First-principles data

[RPBE//rev-vdW-DF2] O-precovered Ru(0001) (9.8 O per nm²) with adsorbed Ru(PF3), 1.02 nm² of surface per periodic cell (remark: the same calculation in rev-vdW-DF2 missed its lab check on clean surfaces; a bond is so stretched that an adsorbate may be little more than its pieces; a ligand is bound by another atom than usual): change in adsorption energy relative to the clean surface (positive = weaker binding) = 0.89 eV